With rev-vdW-DF2, we obtain for the band of the skeletal bend at N bonded to two C and Hf (mixed with the antisymmetric Hf-N stretch of N bonded to two C and Hf; rock of CH3 bonded to N; one mode per cell) at the reacting site after the step O-H* + Hf(NMe2)4 → O-Hf(NMe2)3* + HNMe2 on hydroxylated MgO(111) at a bridging-OH coverage of 13.1 per nm² (computational cell 0.9 nm² in area) (remark: such values missed their lab check in r2SCAN+rVV10; the product may have lower forms) a harmonic vibrational wavenumber ν̃ of 496 cm⁻¹.

With ωB97M-V/SMD//B3LYP-D4, we obtain for the aqueous cleavage of the Nb-O bond of NbO(OH)2-ONbO(OH)2 (a cluster model of Nb2O5) by OH⁻ (3 further explicit waters, etchant at 1 mol/L, hydrolysis) (remark: this method missed its lab check; the change with temperature is unreliable; rough, as its top isn't a saddle; the metal has fewer neighbors than in many solids, so may react far more easily than its film; the metal may hold too few waters; ωB97M-V's barriers on metals are below measured ones; forms with a further bridge, which can be much lower, were left out) an activation free energy at 80 °C (largest rise from the reactants or any earlier minimum) of 24.9 kJ mol⁻¹ and a log₁₀(k_TST/s⁻¹) per bond (80 °C, [etchant] = 1 M) of 9.2.

Calculations on the reaction Sc(NH2)* + F* + NH3(g) → Sc(NH2)2* + HF(g) at a top Sc atom (originally bonded to 5 F) on fivefold site of ScF3(100) (periodic surface cell, 1.62 nm² in area) with ωB97M-V//r2SCAN+rVV10 (remark: not checked against measurements; includes a rearrangement of the surface) yield a reaction energy of ligand uptake of 1.22 eV.

Calculations on the elementary step HCOOH* → HCOO* + H* on C6H6-covered Mo(321) with 1.2 preadsorbed C6H6 per nm² (slab area 1.67 × 10⁻¹⁴ cm² per cell) with harmonic transition-state theory on r2SCAN+rVV10//rev-vdW-DF2 (remark: the same calculation in rev-vdW-DF2 missed its lab check on clean surfaces' barriers) yield a log10 of the forward rate coefficient in s⁻¹ at 200 °C of 8.6, a log10 of the forward rate coefficient in s⁻¹ at 300 °C of 9.2, a log10 of the forward rate coefficient in s⁻¹ at 400 °C of 9.7 and a log10 of the site-normalized backward rate constant in s⁻¹ at unit coverages, 300 °C of -4.7.

With r2SCAN+rVV10, we obtain for HBr adsorbed on GaN(10-10), with one NH2 on each top Ga and one H on each top N (coverage 1.01 per nm², intact) (remark: not checked against measurements; at best metastable, as a reacted form is lower in r2SCAN+rVV10) an E_ad (negative values indicate attraction to the surface) of -0.27 eV.

Calculations on an O atom (bonded to 2 In and 2 Zn; 2.79 Å from the defect) at interstitial H (charge -1; as H on metal; nearest metals Zn at 1.6 Å, Zn at 1.8 Å, Zn at 3.0 Å, Zn at 3.6 Å and Ga at 3.7 Å) in amorphous 3:1:2 indium-gallium-zinc oxide with HSE06 on r2SCAN geometries (remark: such values missed their lab check; a learned potential made the glass; usually not the lowest form at this charge; includes a lasting rearrangement of the glass; the sign means little, as η is near 1) yield a C_Q (e²qQ/h) of ¹⁷O of 1.46 MHz.

Calculations on the carbon-carbon pair (C_As–C_As) in CuAu-type As2GaIn (In and Ga in alternate (001) planes (the real alloy is mostly random), charge +2, C1 symmetry, local vibrational mode: the highest of 4 found about its light atoms, mainly a stretch of C-C) with DFT (r2SCAN) yield a modal KE fraction on the other defect C of 0.52, a fraction of the mode's kinetic energy on one of the two C atoms of the defect of 0.48 and an angle of the mode eigenvector to the crystallographic c axis at the second of the defect's two carbon atoms of 78 degrees.

With DD-r2SCAN, we obtain for the fluorine-niobium pair (F_O–Nb_Hf) in m-hafnia (lowest formation energy configuration for each q) (remark: the pair may not be bound; not checked against measurements) a min eig(P_ij), elastic dipole tensor, q = +2, E_F − E_VBM = 0 (positive for expansion) of -11.6 eV, a second-largest principal value of the elastic dipole tensor P_ij at q = +2 with the Fermi level at the valence band edge (positive sign for expansion) of -0.6 eV and a maximum principal elastic dipole, charge +2, E_F − E_VBM = 0 (positive for expansion) of -0.4 eV.